GeSi5 (#12), -0.5% uniaxial strain along [001]; GGA-PBEsol; E(ε) − E(0): 0.314 meV/atom; axial stress under uniaxial loading (tensile positive): -0.969 GPa
MnFeGe (#194), -0.5% biaxial strain in the (0001) plane; CHGNet 0.3.0 (machine-learned potential); E(ε) − E(0): 0.547 meV/atom; direction-averaged in-plane stress σip (positive for tension): -1.351 GPa
ZrTi5N6 (#12), -2% biaxial strain in the (001) plane; GFN1-xTB (tight binding); E(ε) − E(0): 9.816 meV/atom; direction-averaged in-plane stress σip (positive for tension): -9.060 GPa
Ba2Bi2O2Se3 (#12), -0.75% uniaxial strain along [010]; PET-MAD-S 1.6 (machine-learned potential); E(ε) − E(0): 0.300 meV/atom; axial stress under uniaxial loading (tensile positive): -0.482 GPa
MgZn3O4 (#156), -1.2% biaxial strain in the (0001) plane; rigid-ion Morse (force field); E(ε) − E(0): 1.934 meV/atom; direction-averaged in-plane stress σip (positive for tension): -2.244 GPa
FeCoNi (Amm2), -3% biaxial strain in the (001) plane; MACE-MPA-0 (machine-learned potential); E(ε) − E(0): 21.69 meV/atom; direction-averaged in-plane stress σip (positive for tension): -10.64 GPa
WSSe, sheet, +1% biaxial strain in its plane; GFN1-xTB (tight binding); E(ε) − E(0): 2.451 meV/atom; avg. in-plane σ2D (tension > 0): 1.260 N/m
Ta2W2Ge3Si5 (#6), +1.2% uniaxial strain along [001]; PET-OMAD-S (machine-learned potential); E(ε) − E(0): 2.354 meV/atom; axial stress under uniaxial loading (tensile positive): 4.175 GPa
Li3TaO4 (#31), -0.5% uniaxial strain along [001]; GGA-PBEsol; E(ε) − E(0): 0.021 meV/atom; axial stress under uniaxial loading (tensile positive): -0.080 GPa
vacancy-ordered double perovskite Cs2SnI6, +2% uniaxial strain along [001], other dimensions held; GGA-PBEsol; E(ε) − E(0): 0.671 meV/atom; axial stress under uniaxial loading (tensile positive): 0.268 GPa
CdHgS2 (#25), -2% biaxial strain in the (100) plane; PET-OMat-S (machine-learned potential); E(ε) − E(0): 5.432 meV/atom; direction-averaged in-plane stress σip (positive for tension): -1.653 GPa
La2PbTiO6 (#148), +3.6% biaxial strain in the (0001) plane; MACE-MPA-0+D3(BJ) (machine-learned potential); E(ε) − E(0): 35.48 meV/atom; direction-averaged in-plane stress σip (positive for tension): 9.978 GPa
WMoCuAl5 (#123), +1.6% biaxial strain in the (001) plane; PW91; E(ε) − E(0): 8.052 meV/atom; direction-averaged in-plane stress σip (positive for tension): 5.285 GPa
Ge5SiN8 (#6), +1% uniaxial strain along [001]; MACE-MPA-0 (machine-learned potential); E(ε) − E(0): 0.608 meV/atom; axial stress under uniaxial loading (tensile positive): 1.619 GPa
Fe2Co3Ni3 (#47), +1.5% biaxial strain in the (001) plane; CHGNet 0.3.0 (machine-learned potential); E(ε) − E(0): 1.319 meV/atom; direction-averaged in-plane stress σip (positive for tension): 1.148 GPa
GaAs, +4.5% shear strain between [110] and [001]; GFN1-xTB (tight binding); E(ε) − E(0): 5.569 meV/atom; shear stress: 1.673 GPa
NaCl-type TlBr, -1.2% uniaxial strain along [001]; GGA-PBEsol; E(ε) − E(0): 0.832 meV/atom; axial stress under uniaxial loading (tensile positive): -0.614 GPa
LuSi2NbO8 (I-4m2), +3% biaxial strain in the (001) plane, other dimensions held; GGA-PBE; E(ε) − E(0): 22.92 meV/atom; direction-averaged in-plane stress σip (positive for tension): 9.946 GPa
GeBi2Te4 (#160), +3% biaxial strain in the (0001) plane; rVV10; E(ε) − E(0): 11.23 meV/atom; direction-averaged in-plane stress σip (positive for tension): 1.701 GPa
GdRu2 (#227), -2.4% biaxial strain in the (001) plane; PET-OMat-S (machine-learned potential); E(ε) − E(0): 2.001 meV/atom; direction-averaged in-plane stress σip (positive for tension): -0.890 GPa
WC (P63mc), +1.2% biaxial strain in the (0001) plane; MACE-MPA-0 (machine-learned potential); E(ε) − E(0): 6.061 meV/atom; direction-averaged in-plane stress σip (positive for tension): 6.531 GPa
LiInO2 (R-3m), -0.75% uniaxial strain along [0001]; PBE+D3(BJ); E(ε) − E(0): 0.253 meV/atom; axial stress under uniaxial loading (tensile positive): -0.988 GPa
Mg2Zn3S4Se (#160), +3% uniaxial strain along [11-20]; PET-OMat-S (machine-learned potential); E(ε) − E(0): 4.028 meV/atom; axial stress under uniaxial loading (tensile positive): 1.919 GPa
ZrTi3O8 (#21), +2% uniaxial strain along [001], other dimensions held; GGA-PBE; E(ε) − E(0): 3.852 meV/atom; axial stress under uniaxial loading (tensile positive): 5.296 GPa